When a C atom (bonded to 3 C and Pt) of intact adsorbed Pt(MeCp)Me3 on Ir(111) slab with a p(2×2) array of O adatoms in threefold fcc positions (¼ monolayer) (at a coverage of 0.98/nm²) is calculated with r2SCAN on r2SCAN+rVV10 geometries, the net Bader charge of the carbon atom in the ground state is -0.10 e, the C Bader charge (core-hole state, incl. hole charge) is -1.20 e and the adsorbate's uptake of Bader electrons in response to core ionisation (overstates the charge transfer) is 0.62. We ran r2SCAN ΔSCF on r2SCAN+rVV10 geometries on a C atom (bonded to 2 F and 2 C; one of 4 alike) of intact adsorbed octafluorocyclobutane on clean (-111) face of HfO2 in the monoclinic phase (at a coverage of 0.76/nm²) (remark: not checked against measurements) and found that its core-level C 1s binding-energy shift (relative to C bonded to 2 F and 2 C in gaseous C4F8) is -0.33 eV, its initial-state part of the C 1s shift (relative to C bonded to 2 F and 2 C in gaseous C4F8) is 0.58 eV and its final-state (screening) part of the C 1s shift (relative to C bonded to 2 F and 2 C in gaseous C4F8) is -0.91 eV. When an O atom (bonded to 2 In and 2 Zn at 1.97 to 2.19 Å) in amorphous InGaZnO4 cooled from the melt at 270 K/ps (no defects, quench #2) is calculated with HSE06 on r2SCAN geometries (remark: such values missed their lab check; a learned potential made the glass), the electric quadrupole coupling constant C_Q of the O-17 nucleus is -2.50 MHz. When the reaction CH3C(C)CHC* → CH2C(C)CHC* + H* on Ru(0001) is calculated with optB88-vdW//rev-vdW-DF2 (remark: not checked against measurements), the ΔrE for separately adsorbed species is 0.01 eV.